DFT results

Nb2PtSi2 (space group Immm) (on the lattice of Nb2NiSi2) was studied in HISS, where its N(E) within ~0.2 eV of EF equals 0.243 states/eV per atom.